optB86b-vdW run on Nb₃In intermetallic (P4/mmm), (110) surface, 9.6 Å film (remark: doubtful: it includes the strain energy of another functional's geometry) finished: surface energy per unit area = 2.03 J m-2
r²SCAN+D4 run on B₄GaP₄Sb (I4̄), neutral Sb antisite on the P site (Sb_P), 30-atom cell finished: calculated largest energy gap near the Fermi level = 1.089 eV, calculated HOMO-LUMO gap = 1.089 eV
DFT-PBEsol run on La2Ru3Fe (R-3m), Ba substituting for La, 1 in 8 finished: lattice parameter a = 5.459 Å, c-axis length = 12.55 Å, mean dopant-site bond length (CN = 16) = 3.218 Å, relative change in volume per atom = 0.969 %
DFT (r2SCAN) run on SrCo2C2 (I4/mmm), Ni substituting for Co, 1 in 10 finished: mean density of states in a window of roughly ±0.4 eV centred on EF = 0.284 states/eV per atom
vdW-DF3-opt2 run on ZrPdSn intermetallic (Pnma) finished: calculated VBM–CBM gap = 0.00 eV
DFT-PBEsol run on calcium lanthanum silver telluride CaLaAgTe₃ (P2₁/m), (010) surface, 10.8 Å film finished: calculated direct band gap = 0.819 eV
hybrid DFT (HSE06) run on zirconium molybdenum nitride ZrMo₂N₃ (P6₃/mcm), B replacing N (B_N), 16.7% B finished: mean density of states in a window of roughly ±0.4 eV centred on EF = 0.222 states/eV per atom
DFT (r2SCAN) run on Zr2In (Cmcm) finished: mean density of states in a window of roughly ±0.4 eV centred on EF = 0.949 states/eV per atom, G_Hill = 51.51 GPa, polycrystalline Young's modulus (Hill) = 132.7 GPa, Poisson's ratio (Hill) = 0.288, isotropic aggregate VP = 4.847 km/s, vt (polycrystal) = 2.647 km/s
r²SCAN+SOC run on MgLa2 (P4/mmm), (110) surface, 7.9 Å film finished: WF = 3.10 eV
MACE-MPA-0 (machine-learned potential) run on ordered Ba₀.₇₅Sr₀.₂₅O (Cmmm) finished: formation enthalpy = -2.64 eV/atom
HISS run on Y₆Ru₅Ag intermetallic, (001)-oriented film, about 7 Å thick ({110} on the underlying cubic axes), with Os for the outermost Ru finished: WF = 3.87 eV
r²SCAN+D3(BJ) run on Pt₂Se₇TeZr₂ (P3m1), Ta replacing Zr (Ta_Zr) (site 1 of 2), 1 in 6 finished: energy of substitution = 2.40 eV
DFT-PBEsol run on Al₃As₂InP₂ (Cm) finished: V/N = 22.8 A^3/atom
vdW-DF3-opt1 run on BaCd₂ intermetallic (Imma), La replacing Ba (La_Ba), 1 in 8 (remark: doubtful: it includes the strain energy of another functional's geometry) finished: energy of substitution = 0.20 eV
DFT-PBEsol run on Ba3Mg2Cu2Sb4 (P-3m1), neutral Cu vacancy, 44-atom cell (remark: doubtful: the moment doesn't fit the electron count, so bands are partly filled on this k-mesh) finished: calculated HOMO-LUMO gap = 0.000 eV
DFT (r2SCAN) run on N₂NbOY (Ima2) finished: G_Hill = 81.67 GPa, polycrystalline Young's modulus (Hill) = 214.5 GPa, highest Gamma-point phonon wavenumber of the calculated cell = 904.6 cm⁻¹, Poisson's ratio (Hill) = 0.313, isotropic aggregate VP = 7.080 km/s, vt (polycrystal) = 3.693 km/s